{"formula": "CuGaSeS", "sg": "P4̄", "xc": "PET-MAD-S 1.6 (machine-learned potential)", "remark": "without LO-TO splitting", "maximum zone-center phonon frequency (no LO-TO splitting) [cm^-1]": 338}
{"formula": "MnSi₂", "sg": "Fm3̄m", "xc": "PET-OMat-S (machine-learned potential)", "remark": "without LO-TO splitting", "maximum zone-center phonon frequency (no LO-TO splitting) [cm^-1]": 316}
{"formula": "YGa₃", "sg": "Pm3̄m", "case": "-1% equibiaxial strain in (001)", "xc": "PET-MAD-S 1.6 (machine-learned potential)", "remark": "without LO-TO splitting", "maximum zone-center phonon frequency (no LO-TO splitting) [cm^-1]": 202}
{"formula": "SrAu₂P₂", "sg": "I4/mmm", "xc": "DFT (PBEsol)", "remark": "without LO-TO splitting", "maximum zone-center phonon frequency (no LO-TO splitting) [cm^-1]": 386}
{"formula": "CaIn2As", "sg": "P4/mmm", "xc": "HSE06 hybrid DFT", "remark": "without LO-TO splitting", "maximum zone-center phonon frequency (no LO-TO splitting) [cm^-1]": 178}
{"formula": "Ba₂Ag₂ZnO₂S₂", "sg": "I4/mmm", "xc": "SevenNet-0+D3(BJ) (machine-learned potential)", "remark": "without LO-TO splitting", "maximum zone-center phonon frequency (no LO-TO splitting) [cm^-1]": 383}
{"formula": "RbCuAlF₆", "sg": "P312", "xc": "SevenNet-l3i5 (machine-learned potential)", "remark": "without LO-TO splitting", "maximum zone-center phonon frequency (no LO-TO splitting) [cm^-1]": 538}
{"formula": "Ag₅Ge", "sg": "R32", "xc": "MACE-MPA-0 (machine-learned potential)", "remark": "without LO-TO splitting", "maximum zone-center phonon frequency (no LO-TO splitting) [cm^-1]": 145}